Simulation summary

Formula & Symmetry & Method & Remark & Result \\
\hline
ScZrFeSi2 & C2/m & DFT-r2SCAN & - & logarithmic volume derivative of the magnetic moment 2.20; incompressibility K 127 GPa \\
Ag1 As4 Ni1 Sr2 & Amm2 & DFT-r2SCAN & metallic, and in good metals electrons carry most of the heat & bulk/shear modulus ratio 2.77; longitudinal speed of sound 4.12 km/s; shear wave velocity 2.03 km/s; average elastic wave velocity v_m 2.28 km/s; Debye temperature (Θ_D) 243 K; amorphous limit of the lattice thermal conductivity 0.58 W/m-K \\
CaSeO4 & I41/amd & DFT-r2SCAN & - & bulk/shear modulus ratio 2.35; longitudinal speed of sound 5.70 km/s; shear wave velocity 2.97 km/s; average elastic wave velocity v_m 3.32 km/s; Debye temperature (Θ_D) 413 K; amorphous limit of the lattice thermal conductivity 1.1 W/m-K \\
O6 Pa2 Pb1 & P3̄m1 & DFT-r2SCAN & - & m_e* (DOS) 35 m_0; conduction band effective density of states N_c at 300 K 5.3e+21 per cm³; energy of the next conduction band above the lowest one 0.00 eV; hole effective mass 2.0 m_0; effective hole mass for density of states calculations 2.9 m_0; effective DOS N_v (T = 300 K) 1.2e+20 per cm³ \\
Al1 Mg1 Nb1 Ru1 & F4̄3m & DFT-r2SCAN & - & m_e* (DOS) 0.72 m_0; conduction band effective density of states N_c at 300 K 1.5e+19 per cm³; energy of the next conduction band above the lowest one 0.77 eV; hole effective mass 0.56 m_0; effective hole mass for density of states calculations 3.2 m_0; effective DOS N_v (T = 300 K) 1.4e+20 per cm³ \\
CsCu3S2 & P-3m1 & r²SCAN+rVV10 shifted to the HSE06 gap & - & real part of the refractive index at 589 nm with the electric field perpendicular to c 2.54; index of refraction for c-polarized light (589 nm) 2.10 \\
Al3 Co1 Cu2 Hf1 Zr2 & Amm2 & DFT-r2SCAN & - & lightness in the CIE L*a*b* color space 77; a* -1; b* 1; CIELAB chroma C* 1 \\
Ag1 Li1 N2 O6 & C2/c & DFT-r2SCAN & - & mean Bader effective charge Q_B of Li 0.93 e; mean Bader effective charge Q_B of Ag 0.80 e; mean Bader effective charge Q_B of N 0.90 e; mean Bader effective charge Q_B of O -0.59 e \\